| formula | space group | system | functional | result |
|---|---|---|---|---|
| K2CuGaAs2 | P42/m | - | DFT-r2SCAN | ion-clamped dielectric constant (r²SCAN) 7.00 |
| monoclinic Y2GaSn intermetallic | #11 | (111) slab | DFT-r2SCAN | surface energy γ 1.01 J m⁻² |